{"compound": "Mo diffusion along the coincidence interface between Cu (111) and the (0001) face of β-Si3N4", "system": "9:1 coincidence cell, rotation angle 0°, Si3N4 strained by -0.3% and -0.3%", "method": "DFT-r2SCAN", "remark": "this method missed its lab check; an idealized interface", "Mo–V pair migration energy along [-101] (Cu sites) [eV]": 1.11, "Mo–V pair migration energy along [1-21] (Cu sites) [eV]": 1.11, "E_m of the Mo interstitial/interstitialcy along [-101] [eV]": 1.75, "E_m of the Mo interstitial/interstitialcy along [1-21] [eV]": 1.75}